DFT results

HISS gives interstitial carbon near the 4H-SiC(0001)/Al2O3 interface (1.0 Å into the amorphous Al2O3 from interface 1, the Si face, (0001), of 4H-SiC against Al2O3, bonded to 1 O + 1 Si at charge +2, bonded to 1 Al + 1 H + 1 O + 1 Si at charge -2) (remark: one site in one model; shallow levels aren't counted; includes a wider rearrangement of the stack; the defect moves or rebonds away from this site) a stable charge with the Fermi level at the VBM of 4H-SiC of 2 e and a stable charge with the Fermi level at the CBM of 4H-SiC of -2 e.